Calculated properties

crystal & space group & method & formation enthalpy [eV atom⁻¹] \\
\hline
Y2Co7 & R-3m & DFT (r2SCAN) & -0.08 \\
RbNa2TlBr6 & R3 & r²SCAN+rVV10 & -1.32 \\
C$_2$H$_3$N$_5$O$_2$ & P2$_1$2$_1$2$_1$ & r²SCAN+rVV10 & 0.04 \\
CoGeLa$_4$ & C2/c & DFT (r2SCAN) & -0.34 \\
Cl$_2$Pa$_2$Rb$_3$Se$_5$ & I4/mmm & r²SCAN+rVV10 & -1.77 \\
FeIr$_2$O$_{12}$Sr$_6$ & C2/m & r²SCAN+U & -2.40 \\
Chevrel-phase Mo$_6$S$_8$U & - & DFT (r2SCAN) & -1.01 \\
ErNb$_2$O$_8$Rb$_3$ & P$\bar{3}$m1 & DFT (r2SCAN) & -2.85 \\
Au$_3$In$_8$Sr$_3$ & Immm & DFT (r2SCAN) & -0.53 \\
La5Si3C & P63/mcm & DFT (r2SCAN) & -0.56 \\
Li2FeTeO6 & P1 & r²SCAN+U & -1.57 \\
Eu6AsO12 & R-3 & DFT (r2SCAN) & -2.78 \\
HfZrCSb & P-3m1 & DFT (r2SCAN) & -0.87 \\
Bi$_2$CoRhTi$_2$ & Pm & DFT (r2SCAN) & -0.43 \\
AgAuIn$_2$ & Amm2 & DFT (r2SCAN) & -0.14 \\
Cs$_3$NaS$_6$U$_2$ & C2/m & r²SCAN+rVV10 & -1.72 \\
Ag$_{15}$Mg$_2$Sr$_2$ & R$\bar{3}$m & DFT (r2SCAN) & -0.13 \\
BiPd$_6$Ti & P4/mmm & DFT (r2SCAN) & -0.43 \\
CaPd$_2$Y & Fm$\bar{3}$m & DFT (r2SCAN) & -0.78 \\
PdSb$_5$Ti$_{10}$ & I422 & DFT (r2SCAN) & -0.59 \\
AcBr$_6$Cs$_2$K & P2$_1$/c & r²SCAN+rVV10 & -2.15 \\
F$_6$PdPt & P2$_1$/c & DFT (r2SCAN) & -1.51 \\
AsBaPPd$_3$ & Cmcm & DFT (r2SCAN) & -0.73 \\
AlS$_6$Ta$_3$ & P6$_3$/mcm & DFT (r2SCAN) & -1.25 \\
AtInNiO$_6$ & P4$_2$nm & r²SCAN+U & -0.92 \\
In$_3$LaTe$_4$ & R$\bar{3}$m & r²SCAN+rVV10 & -0.77 \\
LaSc & P4/mmm & DFT (r2SCAN) & 0.07 \\
Na2BrF8 & C2/m & DFT (r2SCAN) & -1.60 \\
Ag$_2$CaSr$_3$ & C2/m & DFT (r2SCAN) & -0.19 \\
Ag$_4$Al$_5$ & P$\bar{1}$ & DFT (r2SCAN) & 0.00 \\
GeNa$_2$O$_4$Yb & I$\bar{4}$2m & DFT (r2SCAN) & -2.20 \\
BaBeO$_7$P$_2$ & P$\bar{1}$ & DFT (r2SCAN) & -2.85 \\